At the r2SCAN+rVV10 level, the band of the Ge-H stretch of GeH bonded to Ge and two Si (2 modes per cell) at the reacting site after the step Cl* + H* → HCl(g) (with one atom from each of two neighbouring top atoms that aren't dimerised (GeH-Cl and GeH-H); each site atom also has an outer H) on Si(001)-(2×1):H surface (termination intact outside the sites involved) (slab model with a cell area of 2.4 nm²) (remark: not checked against measurements; this method's intensities are noisy on Si and Ge, and weak ones by twofold or more; the product may have lower forms) shows an IR band intensity per simulation cell (electric field along the surface normal) of 53 km/mol.
At the DFT (PBEsol) level, the band of the Si-O stretch of OH bonded to Hf and Si (mixed with the motion of the slab's own bonds; one mode per cell) at the reacting site after the step O-H* + HfCl4 → O-HfCl3* + HCl on Q³ α-cristobalite SiO2(101) surface (4.9 SiOH nm⁻²) (slab model with a cell area of 1.6 nm²) (remark: not checked against measurements; the product may have lower forms; less sure, as it couples to atoms that were held; rough, from few k-points) shows an integrated IR absorption intensity per cell, summed over both in-plane polarisations of 450 km/mol.
According to r2SCAN+rVV10, the band of the symmetric Si-Cl stretch of Cl bonded to Si (mixed with the skeletal bend at Si bonded to C, two Cl and N; one mode per cell) at the reacting site after the step N-H* + Si(nPr)Cl3 → N-Si(nPr)Cl2* + HCl on β-Si3N4(0001) with 6.0 NH2 and 6.0 NH per nm² (1.5 nm² cell) (remark: not checked against measurements; the product may have lower forms; less sure, as it couples to atoms that were held) has an IR band intensity per simulation cell (electric field along the surface normal) of 10 km/mol.
According to DFT (PBEsol), the band of the antisymmetric C-H stretch of CH3 bonded to Si (6 modes per cell) at the reacting site after the step O-H* + SiMe3(NMe2) → O-SiMe3* + HNMe2 on OH/H-terminated Ge(100)-(2×1) (one of each per dimer, all OH on the same side of the dimer row) (slab model with a cell area of 1.3 nm²) (remark: not checked against measurements; the product may have lower forms) has an IR band intensity per simulation cell (electric field along the surface normal) of 7.5 km/mol.
According to rev-vdW-DF2, the band of the bend of OH bonded to two Al (mixed with the rock of CH3 bonded to Si; the 3rd highest in wavenumber of 3 such; 2 modes per cell) at the reacting site after the step O-H* + SiMe3Cl → O-SiMe3* + HCl on hydroxyl-covered (0001) face of alpha-Al2O3 with 15.3 bridged OH groups/nm² (slab model with a cell area of 1.4 nm²) (remark: not checked against measurements; the product may have lower forms) has an IR band intensity per simulation cell (electric field along the surface normal) of 8.9 km/mol.
According to DFT (PBEsol), the band of the rock of CH3 bonded to N (the highest in wavenumber of 3 such; one mode per cell) at the reacting site after the step SiMe3(NMe2) → SiMe3* + NMe2* on bare (-111) surface of monoclinic HfO2 (slab model with a cell area of 1.3 nm²) (remark: not checked against measurements; the product may have lower forms; rough, from few k-points) has an integrated IR absorption intensity per cell, summed over both in-plane polarisations of 3.6 km/mol.
According to rev-vdW-DF2, the band of the Al-O stretch of OH bonded to Al (mixed with the motion of the slab's own bonds; 8 modes per cell) on OH/H2O-terminated AlN(0001) (3:1 ratio, all surface Al atoms capped) (slab model with a cell area of 1.0 nm²) (remark: not checked against measurements; the slab has an unscreened polarization field) has an IR band intensity per simulation cell (electric field along the surface normal) of 7.2 km/mol.